Simulation summary

Q: What does LAK give for the barium zinc phosphide Ba₂ZnP₂ [Ibam, orthorhombic]?
A: The D_calc is 4.53 g/cm³ and the E_hull (compound itself excluded from the hull) is -59 meV/atom.

Q: What does HSE06 give for the sodium beryllium phosphide Na₄BeP₂ [R3̄m, rhombohedral]?
A: The computed direct gap E_g^dir is 1.80 eV.